At the one-shot HSE06 on r2SCAN+rVV10 orbitals and geometries level, an isolated slab with 5 metal-atom layers built from bulk antipolar Pbca ZrO2 in the (211) orientation (indexed on a 10.1 × 5.3 × 5.1 Å cell, with 4 H2O taken up on each face per 91 Å² cell) (remark: this method missed its lab check; sensitive to the arrangement of H; the k-mesh can miss a band edge) shows an E_vac − E_VBM(bulk) averaged over both surfaces of 7.17 eV. At the r2SCAN+rVV10 level, a free-standing (-101) film of 8 cation layers cut from monoclinic (P21/c) Hf0.5Zr0.5O2 (Hf and Zr in alternate planes, with 1 × (O added as a peroxide) on each face per 35 Å² cell) (remark: not checked against measurements; the k-mesh can miss a band edge) shows a depth of the valence band maximum below the higher of the two surface vacuum levels of 7.30 eV, a surface ionization potential on the side where the vacuum level lies lower of 6.13 eV, an electron affinity E_ea of the termination with the higher vacuum energy of 3.88 eV, a depth of the conduction band minimum below the lower of the two surface vacuum levels of 2.71 eV and a calculated band gap (counting any surface states) of 3.42 eV. According to one-shot HSE06 on r2SCAN+rVV10 orbitals and geometries, a freestanding (101)-oriented rutile TiO2 (P42/mnm) film 6 cation layers thick (2×1 cell, with 2 × (O replaced by 2 F) on each face per 50 Å² cell) (remark: not checked against measurements; the k-mesh can miss a band edge) has a two-surface average ionization energy (IE) of 8.96 eV. According to HSE06 on r2SCAN+rVV10 geometries, a T-phase (P42/nmc) HfO2 (100) film with 3 layers of metal ions and vacuum on both sides (indexed on a 3.6 × 3.6 × 5.2 Å cell, bare) (remark: not checked against measurements; the film left that phase as it relaxed, and what it became depends on the search; the k-mesh can miss a band edge) has a two-surface average ionization energy (IE) of 7.78 eV, a mean electron affinity of the two faces of 2.69 eV and a calculated band gap (counting any surface states) of 5.10 eV. According to one-shot HSE06 on r2SCAN+rVV10 orbitals and geometries, a free-standing (101) film of 6 cation layers cut from tetragonal (P42/nmc) HfO2 (indexed on a 3.6 × 3.6 × 5.2 Å cell, 1×2 cell, bare, doped with 2 La for Hf and 1 O vacancy per 89 Å² cell, dopants in the second cation layer) (remark: not checked against measurements; the doped film is only metastable; the k-mesh can miss a band edge) has an ionization energy (IE) on the side nearer the dopant atoms of 7.79 eV, an ionization energy at the surface far from the dopants of 7.89 eV, a depth of the conduction band minimum below the vacuum level of the face near the dopants of 1.99 eV, an E_vac − E_CBM at the far surface of 2.09 eV and a calculated band gap (counting any surface states) of 5.81 eV.